First-principles data

| Formula | Symmetry | Theory | Average Ca Bader charge [e] | Average Ga Bader charge [e] | Average Al Bader charge [e] | Average O Bader charge [e] |
|---|---|---|---|---|---|---|
| Ca2GaAlO5 | Cmc21, No. 36 | DFT (r2SCAN) | 1.57 | 1.93 | 2.56 | -1.52 |